| Formula | Case | Theory | Remark | Result |
|---|---|---|---|---|
| amorphous SiO₂ bearing 2.1 trimethylsiloxy (OSiMe3) groups and 2.1 OH per nm² | surface C atom (bonded to 3 H, and to C of the adsorbate; 1.0 Å below the adsorbate-free surface's top heavy atom) beside reacted tBuCOOH (turned into C6H13O2 (with CH3 from the slab, on Si)), adsorbed at an areal density of 0.69/nm² | PBEsol ΔSCF on r2SCAN+rVV10 geometries | its lab check passed, but had no case like this; one small patch, and a learned potential made the glass; the surface is metastable, as it has a lower form; other products may be lower | E_B(C 1s) (adsorbate-free surface E_vac = 0, calibrated to one experimental line) 289.23 eV |
| HfO₂:(Sc,V) in the polar Pca2₁ phase, on 3.12% and 3.12% of cation sites respectively | relaxed lattice parameters and positions (zero stress), one Hf₃₀ScVO₆₄ SQS, no configurational averaging | LDA | not checked against measurements | mean electronic dielectric constant 5.35 |
| aqueous oxidation of the Si-As bond of SiH2(OH)-AsH2 (a cluster model of arsenic-doped silicon) by H2O2 with HCl | 3 explicit H2O added, c(etchant) = 1 mol/L, etchant parts already associated, alternative path other than the lowest, multistep oxidation | ωB97M-V/SMD//B3LYP-D4 | this method missed its lab check | maximum Gibbs energy rise from the reactants or any minimum to a later transition state at 25 °C 90.6 kJ mol⁻¹ |
| an SnS-type monolayer of SnGeSe2 (Ge and Se above, Sn and Se below) | relaxed from a polar start | HSE06 on r2SCAN+rVV10 geometries | not checked against measurements | theoretical bandgap energy 1.59 eV |
| amorphous In-Ga oxide (In:Ga = 2:1) | O atom (bonded to 3 In and 1 Ga; 3.58 Å from the defect) at interstitial H (charge -1; as a hydroxyl; nearest metals Ga at 2.5 Å, In at 2.6 Å, In at 2.7 Å, Ga at 2.8 Å and In at 3.5 Å) | LAK on r2SCAN geometries | such values missed their lab check; a learned potential made the glass; it may ionize in a larger cell; metals trap two of the electrons, and in HSE06 such forms are almost never as stable as charge +1 | ¹⁷O QCC (C_Q) 3.39 MHz |
| reaction Si2H6* → 2 SiH3* on Ni-terminated δ-Ni2Si(100) (axes b < a < c) precovered with 5.7 CO per nm² | A = 1.05 nm² | optB88-vdW//rev-vdW-DF2 | not checked against measurements; an adsorbate has partly split; it may split as it lands; the layer rearranges into a higher form than its reference, and a lower one may exist | reaction energy with each species adsorbed separately -0.83 eV |
| borosilicate glass (BSG) with 4 B atoms per 15 Si atoms (Si₃₀B₈O₇₂ cell) | reaction B-O + H2 → B-H + H-O of one molecule with one B-O bond, at a single typical bond 1.36 Å long, where the attacked boron has 3 B–O bonds and the leaving oxygen has 1 O–B and 1 O–Si bonds 149° apart | r2SCAN+rVV10 | not checked against measurements; the glass is a bond-switching model | pre-reactive complex energy relative to the separated reactants (free molecule and empty glass) -0.09 eV |
| diffusion of the interstitial O along the metastable form of the coincidence interface of Al3Sc(111) with N-terminated wurtzite AlN(000-1) | near-coincidence 4:13 cell, rotated through 13.9°, AlN layer under 3.2% and 3.2% in-plane strain | r2SCAN | this method missed its lab check; an idealized interface; the clean interface may be only metastable | energy of the defect at the boundary minus that of the same defect in bulk Al₃Sc -2.15 eV |
| amorphous In-Ga oxide (In:Ga = 1:5) | Ga atom (bonded to 5 O; 3.88 Å from the defect) at interstitial H (charge +1; as a hydroxyl; nearest metals Ga at 2.2 Å, Ga at 2.5 Å, In at 2.6 Å, Ga at 2.8 Å and Ga at 3.0 Å) | HSE06 on r2SCAN geometries | such values missed their lab check; a learned potential made the glass | ⁷¹Ga C_Q 25.4 MHz |
| rock-salt TiN | Ni replacing Ti adjacent to a Ti vacancy (Ni_Ti–V_Ti), most stable configuration on the diffusion path | r2SCAN | not checked against measurements | relaxation volume ΔV_rel -2.4 Å3 |
| a-In–Ga–Zn–O with cation ratio In:Ga:Zn = 2:1:3 | In atom (bonded to 6 O; 2.79 Å from the defect) at two interstitial H from a split H2 (charge 0; as one H on metal and a hydroxyl; the metals nearest to either H are Zn at 1.7 Å, Zn at 1.8 Å, Zn at 2.2 Å, In at 2.6 Å and In at 2.8 Å) | r2SCAN | not checked against measurements; a learned potential made the glass; with the core hole its sign may differ | initial-state In 1s core-level shift (CLS) from the mean In binding energy in the defect-free film 0.12 eV; initial-state chemical shift of the In 1s XPS binding energy from the same atom's defect-free value 0.27 eV |
| MeOH adsorbed on bare anatase TiO2(001) | undissociated, 0.78 molecules/nm² | ωB97M-V//r2SCAN+rVV10 | the real surface's reconstruction is left out; the surface is metastable, as it has a lower form; at best metastable, as a reacted form is lower in r2SCAN+rVV10 | adsorbate binding energy E_b (more negative = stronger binding) -1.09 eV |